First-principles data

crystal	space group	case	theory	remark	specific residual resistivity (dilute limit) [μΩ cm per at.%]
cobalt disilicide	Fm-3m	interstitial ruthenium	RPBE + defect scattering theory	not checked against measurements	9.84